Simulation summary

interstitial indium near the interface between amorphous Al2O3 and the underlying amorphous InGa3Zn2O8, distance to interface 2 = 4.9 Å, in a-Al2O3, CN(O) = 5 at q = +3, CN(O) = 2 at q = +1; HSE06 (remark: one site in one model; shallow levels aren't counted; includes a wider rearrangement of the stack; the defect moves or rebonds away from this site); q for E_VBM ≤ EF ≤ E_CBM in a-InGa3Zn2O8 3 e